{"compound": "a-InGaO (In:Ga = 2:1)", "system": "In atom (bonded to 5 O; 3.48 Å from the defect) at interstitial H (charge -1; as H on metal; nearest metals Ga at 1.6 Å, In at 2.1 Å, Ga at 3.0 Å, Ga at 3.1 Å and Ga at 3.4 Å)", "method": "LAK on r2SCAN geometries", "remark": "such values missed their lab check, which had only other elements; a learned potential made the glass; usually not the lowest form at this charge; the sign means little, as η is near 1", "C_Q (e²qQ/h) of ¹¹⁵In [MHz]": 196}